Calculated properties

O6 Pt1 Sr2 Ti1 [Fm-3m, #225] was studied in optB88-vdW, where its strong optical absorption onset E_onset at 10 μm⁻¹ equals 2.513 eV, its reflectance R at λ = 589 nm equals 26.47 %, its index of refraction n for 589 nm light equals 3.115, its Im(ñ) at 589 nm equals 0.117, its index of refraction n for 193 nm light equals 1.646 and its Im(ñ) at 193 nm equals 1.204.

high-pressure clinoenstatite (MgSiO3) [C2/c, #15] was studied in revTPSS, where its strong optical absorption onset E_onset at 10 μm⁻¹ equals 6.542 eV, its reflectance R at λ = 589 nm equals 7.042 %, its index of refraction n for 589 nm light equals 1.722, its Im(ñ) at 589 nm equals 0.000, its index of refraction n for 193 nm light equals 1.995 and its Im(ñ) at 193 nm equals 0.140. When MgSiO3 (clinoenstatite) is measured, the refractive index is 1.66 (at 589 nm, single listed index).

In2 O6 Pb1 Zr1 [R3, #146] (using the Sc2PbZrO6 cell parameters) was studied in GW (G₀W₀@r2SCAN), where its strong optical absorption onset E_onset at 10 μm⁻¹ equals 4.426 eV, its reflectance R at λ = 589 nm equals 13.70 %, its index of refraction n for 589 nm light equals 2.175, its Im(ñ) at 589 nm equals 0.000, its index of refraction n for 193 nm light equals 2.710 and its Im(ñ) at 193 nm equals 0.971.

Within MS2, C2 Mg1 [P42/mnm, #136] (ε_biax = +0.8% in the (001) plane) is found to have a strong optical absorption onset E_onset at 10 μm⁻¹ of 4.776 eV, a reflectance R at λ = 589 nm of 13.87 %, an index of refraction n for 589 nm light of 2.187, an Im(ñ) at 589 nm of 0.000, an index of refraction n for 193 nm light of 2.399 and an Im(ñ) at 193 nm of 1.986.

PtZr2S3Se3 [R3] (on the lattice of HfZr2S3Se3) was studied in rev-vdW-DF2, where its strong optical absorption onset E_onset at 10 μm⁻¹ equals 1.207 eV, its reflectance R at λ = 589 nm equals 44.54 %, its index of refraction n for 589 nm light equals 3.709, its Im(ñ) at 589 nm equals 2.139, its index of refraction n for 193 nm light equals 1.636 and its Im(ñ) at 193 nm equals 1.853.

Al1 Ga3 N2 P2 [Pm, #6] was studied in SCAN+rVV10, where its strong optical absorption onset E_onset at 10 μm⁻¹ equals 2.762 eV, its reflectance R at λ = 589 nm equals 26.74 %, its index of refraction n for 589 nm light equals 3.134, its Im(ñ) at 589 nm equals 0.149, its index of refraction n for 193 nm light equals 2.261 and its Im(ñ) at 193 nm equals 2.531.

Within r2SCAN+rVV10, Mo3 Se12 W1 [Cm, #8] is found to have a strong optical absorption onset E_onset at 10 μm⁻¹ of 1.172 eV, a reflectance R at λ = 589 nm of 40.51 %, an index of refraction n for 589 nm light of 3.510, an Im(ñ) at 589 nm of 1.806, an index of refraction n for 193 nm light of 1.147 and an Im(ñ) at 193 nm of 1.447.

Within r²SCAN, Cs2 F6 K1 Sb1 [Fm-3m, #225] is found to have a strong optical absorption onset E_onset at 10 μm⁻¹ of 4.624 eV, a reflectance R at λ = 589 nm of 5.872 %, an index of refraction n for 589 nm light of 1.640, an Im(ñ) at 589 nm of 0.000, an index of refraction n for 193 nm light of 1.485 and an Im(ñ) at 193 nm of 0.004.

Within M08-HX, F1 La1 S1 [P4/nmm, #129] is found to have a strong optical absorption onset E_onset at 10 μm⁻¹ of 5.745 eV, a reflectance R at λ = 589 nm of 14.04 %, an index of refraction n for 589 nm light of 2.199, an Im(ñ) at 589 nm of 0.000, an index of refraction n for 193 nm light of 3.089 and an Im(ñ) at 193 nm of 0.251. Measurements on it find a refractive index of 2.06 (tetragonal, PbFCl type, least principal value, immersion).

Ba2 Ge1 O6 Ti1 [P4/mmm, #123] (using the Ba2ZrGeO6 cell parameters) was studied in HSE, where its strong optical absorption onset E_onset at 10 μm⁻¹ equals 4.040 eV, its reflectance R at λ = 589 nm equals 14.50 %, its index of refraction n for 589 nm light equals 2.230, its Im(ñ) at 589 nm equals 0.000, its index of refraction n for 193 nm light equals 1.818 and its Im(ñ) at 193 nm equals 0.643.

Ge1 O3 Si1 [Pm-3m, #221] (using the GeTiO3 cell parameters) was studied in r²SCAN, where its strong optical absorption onset E_onset at 10 μm⁻¹ equals 3.498 eV, its reflectance R at λ = 589 nm equals 21.36 %, its Im(ñ) at 589 nm equals 0.000, its index of refraction n for 193 nm light equals 1.948 and its Im(ñ) at 193 nm equals 2.326.

Within LC-ωPBE, Ba4 Li6 N8 Nb1 Ta1 [C2, #5] is found to have a strong optical absorption onset E_onset at 10 μm⁻¹ of 8.835 eV, a reflectance R at λ = 589 nm of 10.77 %, an index of refraction n for 589 nm light of 1.977, an Im(ñ) at 589 nm of 0.000, an index of refraction n for 193 nm light of 2.218 and an Im(ñ) at 193 nm of 0.000.

Within r²SCAN, In1 Mg2 O6 Sb1 [R3, #146] (+1% [0001] uniaxial strain) is found to have a strong optical absorption onset E_onset at 10 μm⁻¹ of 4.117 eV, a reflectance R at λ = 589 nm of 10.37 %, an index of refraction n for 589 nm light of 1.950, an Im(ñ) at 589 nm of 0.000, an index of refraction n for 193 nm light of 2.059 and an Im(ñ) at 193 nm of 0.538.

Within MVS, 4H-Ge is found to have a strong optical absorption onset E_onset at 10 μm⁻¹ of 2.404 eV, a reflectance R at λ = 589 nm of 37.67 %, an index of refraction n for 589 nm light of 4.171, an Im(ñ) at 589 nm of 0.157, an index of refraction n for 193 nm light of 1.284 and an Im(ñ) at 193 nm of 2.853. Measurements on Ge (diamond, Fd-3m) find a refractive index of 4 (298 K).

ilmenite-type ZnSnO3 [R-3, #148] (+1.5% [11-20]/[0001] shear strain) was studied in GGA-PBEsol, where its strong optical absorption onset E_onset at 10 μm⁻¹ equals 3.264 eV, its reflectance R at λ = 589 nm equals 16.53 %, its index of refraction n for 589 nm light equals 2.366, its Im(ñ) at 589 nm equals 0.095, its index of refraction n for 193 nm light equals 2.282 and its Im(ñ) at 193 nm equals 0.646.

tetragonal BaTiO3 [P4mm, #99] was studied in AK13, where its strong optical absorption onset E_onset at 10 μm⁻¹ equals 3.131 eV, its reflectance R at λ = 589 nm equals 18.82 %, its index of refraction n for 589 nm light equals 2.533, its Im(ñ) at 589 nm equals 0.000, its index of refraction n for 193 nm light equals 1.972 and its Im(ñ) at 193 nm equals 1.108. As measured, BaTiO3 (P4mm) has a refractive index of 2.365 (at 546 nm).

Within r²SCAN, B2 In1 N4 Sc1 [P3m1, #156] is found to have a strong optical absorption onset E_onset at 10 μm⁻¹ of 3.239 eV, a reflectance R at λ = 589 nm of 21.41 %, an index of refraction n for 589 nm light of 2.719, an Im(ñ) at 589 nm of 0.095, an index of refraction n for 193 nm light of 2.530 and an Im(ñ) at 193 nm of 1.311.

CsKCa2Sb2 [P4mm] (on the lattice of CsKCa2Bi2) was studied in MVS, where its strong optical absorption onset E_onset at 10 μm⁻¹ equals 2.748 eV, its reflectance R at λ = 589 nm equals 20.43 %, its index of refraction n for 589 nm light equals 2.650, its Im(ñ) at 589 nm equals 0.000, its index of refraction n for 193 nm light equals 1.133 and its Im(ñ) at 193 nm equals 1.009.

Bi6O8Se [R-3] (on the lattice of Bi6O8S) was studied in HSE, where its strong optical absorption onset E_onset at 10 μm⁻¹ equals 3.289 eV, its reflectance R at λ = 589 nm equals 21.49 %, its index of refraction n for 589 nm light equals 2.728, its Im(ñ) at 589 nm equals 0.000, its index of refraction n for 193 nm light equals 1.999 and its Im(ñ) at 193 nm equals 1.700.

Within r²SCAN, YAlO2S [P4mm] (-1.2% biaxial strain in the (001) plane) is found to have a strong optical absorption onset E_onset at 10 μm⁻¹ of 4.878 eV, a reflectance R at λ = 589 nm of 13.61 %, an index of refraction n for 589 nm light of 2.169, an Im(ñ) at 589 nm of 0.000, an index of refraction n for 193 nm light of 2.769 and an Im(ñ) at 193 nm of 1.215.

Within HSE06+D3(BJ), C2 Cu1 N3 [Cmcm, #63] (+3.6% [001]/[100] shear strain) is found to have a strong optical absorption onset E_onset at 10 μm⁻¹ of 3.871 eV, a reflectance R at λ = 589 nm of 13.18 %, an index of refraction n for 589 nm light of 2.140, an Im(ñ) at 589 nm of 0.000, an index of refraction n for 193 nm light of 2.170 and an Im(ñ) at 193 nm of 1.341.

Au2 K2 Se4 Ti1 [C222, #21] was studied in r²SCAN, where its strong optical absorption onset E_onset at 10 μm⁻¹ equals 1.974 eV, its reflectance R at λ = 589 nm equals 31.45 %, its index of refraction n for 589 nm light equals 3.375, its Im(ñ) at 589 nm equals 0.743, its index of refraction n for 193 nm light equals 2.055 and its Im(ñ) at 193 nm equals 1.273.

zinc blende MgSe [F-43m, #216] (ε_biax = +1.5% in the (001) plane) was studied in GGA-PBEsol, where its strong optical absorption onset E_onset at 10 μm⁻¹ equals 3.772 eV, its reflectance R at λ = 589 nm equals 17.76 %, its index of refraction n for 589 nm light equals 2.457, its Im(ñ) at 589 nm equals 0.000, its index of refraction n for 193 nm light equals 2.414 and its Im(ñ) at 193 nm equals 1.570. Experimentally, unstrained MgSe (phase not stated) has a refractive index of 2.42 (at 589 nm).

Within OFR2, C3H3BrO2 [Cmc21] (at 4 GPa) is found to have a strong optical absorption onset E_onset at 10 μm⁻¹ of 2.852 eV, a reflectance R at λ = 589 nm of 14.62 %, an index of refraction n for 589 nm light of 2.239, an Im(ñ) at 589 nm of 0.000, an index of refraction n for 193 nm light of 1.579 and an Im(ñ) at 193 nm of 0.536.

Within HSE, As2 In2 O1 Rb2 [C2/m, #12] is found to have a strong optical absorption onset E_onset at 10 μm⁻¹ of 2.787 eV, a reflectance R at λ = 589 nm of 23.45 %, an index of refraction n for 589 nm light of 2.861, an Im(ñ) at 589 nm of 0.209, an index of refraction n for 193 nm light of 1.632 and an Im(ñ) at 193 nm of 2.029.

SrO [P63/mmc] was studied in HSE, where its strong optical absorption onset E_onset at 10 μm⁻¹ equals 5.252 eV, its reflectance R at λ = 589 nm equals 8.993 %, its index of refraction n for 589 nm light equals 1.857, its Im(ñ) at 589 nm equals 0.000, its index of refraction n for 193 nm light equals 2.248 and its Im(ñ) at 193 nm equals 0.350. Experimentally, SrO (rock-salt, Fm-3m) has a refractive index of 1.856 (at 656 nm).

Within LAK, Ge1 Mg1 S3 [Pnma, #62] is found to have a strong optical absorption onset E_onset at 10 μm⁻¹ of 1.641 eV, a reflectance R at λ = 589 nm of 34.34 %, an index of refraction n for 589 nm light of 3.417, an Im(ñ) at 589 nm of 1.144, an index of refraction n for 193 nm light of 2.465 and an Im(ñ) at 193 nm of 1.950.

Within HSE, Ca3 Mn1 Ni1 O6 [R-3c, #167] (remark: not the ground state) is found to have a strong optical absorption onset E_onset at 10 μm⁻¹ of 4.892 eV, a reflectance R at λ = 589 nm of 12.15 %, an index of refraction n for 589 nm light of 2.070, an Im(ñ) at 589 nm of 0.000, an index of refraction n for 193 nm light of 2.123 and an Im(ñ) at 193 nm of 0.799.

Cd2 Hg1 Mg1 S4 [I-42m, #121] was studied in MN15, where its strong optical absorption onset E_onset at 10 μm⁻¹ equals 3.946 eV, its reflectance R at λ = 589 nm equals 14.07 %, its index of refraction n for 589 nm light equals 2.201, its Im(ñ) at 589 nm equals 0.000, its index of refraction n for 193 nm light equals 2.348 and its Im(ñ) at 193 nm equals 0.658.

Al1 Ga1 In2 Se4 [P1, #1] was studied in GGA-PBEsol, where its strong optical absorption onset E_onset at 10 μm⁻¹ equals 1.687 eV, its reflectance R at λ = 589 nm equals 39.87 %, its index of refraction n for 589 nm light equals 4.119, its Im(ñ) at 589 nm equals 1.094, its index of refraction n for 193 nm light equals 1.514 and its Im(ñ) at 193 nm equals 1.986.

Mg2 N4 Si1 Sn1 [I-42m, #121] was studied in vdW-DF2, where its strong optical absorption onset E_onset at 10 μm⁻¹ equals 3.482 eV, its reflectance R at λ = 589 nm equals 18.58 %, its index of refraction n for 589 nm light equals 2.514, its Im(ñ) at 589 nm equals 0.048, its index of refraction n for 193 nm light equals 2.347 and its Im(ñ) at 193 nm equals 0.970.

CuAu-ordered CuInS2 [P-4m2] (+0.8% biaxial strain in the (001) plane) was studied in GW (G₀W₀@HSE06), where its strong optical absorption onset E_onset at 10 μm⁻¹ equals 2.353 eV, its reflectance R at λ = 589 nm equals 23.43 %, its index of refraction n for 589 nm light equals 2.821, its Im(ñ) at 589 nm equals 0.369, its index of refraction n for 193 nm light equals 2.551 and its Im(ñ) at 193 nm equals 1.507. Experiment gives unstrained CuInS2 (chalcopyrite, I-42d) a refractive index of 2.6.